First-principles data

Crystal & System & Theory & Remark & Site-projected s spin magnetisation (PAW sphere) [electrons] & α minus β p-electron population in the atom's PAW sphere [electrons] & d component of the site-projected spin magnetisation (PAW sphere) [electrons] \\
\hline
amorphous InGaZnO₄ with a low mass density of 5.53 g cm⁻³ & In atom (neighbours O at 2.09, 2.15, 2.16, 2.21, 2.24 and 2.42 Å; nearest metal Ga at 3.06 Å; 4.04 Å from the defect) at an O vacancy holding one H (charge 0; as H on metal; the missing O was bonded to 1 In and 2 Zn; nearest metals Zn at 1.3 Å, Zn at 2.1 Å, In at 2.1 Å, Ga at 3.1 Å and Zn at 3.7 Å) & LAK on r2SCAN geometries & a learned potential made the glass; it may ionize in a larger cell; this form is never the stable one in HSE06 & 0.005 & 0.001 & 0.000 \\